First-principles data

Crystal & Case & Method & Remark & lg(r_net / s⁻¹) per site, competing pathways excluded, T = 150 °C & lg(r_net / s⁻¹) per site, competing pathways excluded, T = 250 °C & lg(r_net / s⁻¹) per site, competing pathways excluded, T = 350 °C \\
\hline
a-SiO2 with a surface OH coverage of 4.1 per nm² & reaction [C4H10O2Si]H* + Ru(EtCp)2 → [C4H10O2Si]Ru(EtCp)* + EtCpH (Ru(EtCp)2 = bis(ethylcyclopentadienyl)ruthenium) at a full inhibitor layer of butyltrihydroxysilane (bound by Si(nBu)(OH)3 + H* → SiC4H11O2* + H2O; 2.8 per nm²), 1.45 nm² surface unit cell, gas-phase pressure of 10 Pa & transition-state theory on rev-vdW-DF2//r²SCAN+rVV10 & not checked against measurements; one patch of a glass that a learned potential made; the slab has a lower form; with estimated vibrations & -20.2 & -16.3 & -13.6 \\